Calculated properties

Tl5PSe4Cl2 (Amm2) was studied in r²SCAN+rVV10, where its calculated band gap equals 1.16 eV.
Within r²SCAN+rVV10, Sr2NdPaS6 (P21/c) is found to have an electron mass (along a) of 34 m_e.